{"compound": "the reaction Cu(dmap)2* → Cu(CH3N(CH3)CH2CH(CH2)O)(dmap)* + H* on Al-terminated θ-CuAl2(001) precovered with 21.9 Cu per nm²", "system": "1.83 nm² cell, dmap: 1-dimethylamino-2-propoxide", "method": "rev-vdW-DF2", "remark": "the layer has a lower arrangement that the search missed; the surface itself rearranges; the layer is metastable", "magnitude of the transition state's imaginary frequency (rigid slab) [cm-1]": 975, "net Bader charge on the adsorbate in the transition state [e]": -0.90}